Simulation summary

1. InS$_{2}$Tl-III: r2SCAN electron DOS mass 0.51 m0, electron effective mass in the lightest direction 0.31 m0, effective electron mass m$_{n}$* in the direction of largest mass 0.33 m0, vertical energy gap from the conduction band edge to the next band up 1.28 eV, hole density-of-states effective mass 1.12 m0, lowest hole effective mass in any crystal direction 0.16 m0